## tetragonal (P42/nmc) Hf0.25Zr0.75O2 with uncompensated vacancies on 4.69% of the O sites, stress-free, one quasi-random Zr24Hf8O61 cell
r2SCAN+rVV10 results
volume per cation site: 33.22 Å3

## antipolar orthorhombic (Pbca) ZrO2 doped with 3.12 cat.% Ba, charge-compensated by oxygen vacancies on 1.56% of the O sites, epitaxially strained to the (111) plane of the polar phase at 0% biaxial strain, in its own lowest-energy orientation, single Zr31BaO63 SQS
r2SCAN+rVV10 results
volume per cation site: 34.17 Å3
mean biaxial stress (tension positive): 1.3 GPa